Simulation summary

r2SCAN gives the (0001) surface of YPt4In4 (P63/mmc) a surface energy γ of 1.0 J/m².
PBEsol gives a (001) slab of HfMoGe (Pnma, No. 62) a surface energy γ of 2.4 J/m².
r2SCAN predicts that a (20-1) slab of Ag2ZnIn2S5 (C2, No. 5) has a surface energy γ of 0.5 J/m².
r2SCAN predicts that a (110) slab of TaZnAl (Amm2, No. 38) has a surface energy γ of 2.2 J/m².
r2SCAN predicts that a (01-1) slab of Mo11CoSi24 (P1, No. 1) (remark: may be polar) has a surface energy γ of 1.8 J/m².
r2SCAN predicts that a (100) slab of MgZnGe2P4 (I-4, No. 82) has a surface energy γ of 0.9 J/m².
r2SCAN gives a (110) slab of Pb4ZnTiNb2O12 (Pm, No. 6) a surface energy γ of 0.8 J/m².
r2SCAN gives the (110) surface of NiPdSi2 (Pmc21) (no spin) a surface energy γ of 1.4 J/m².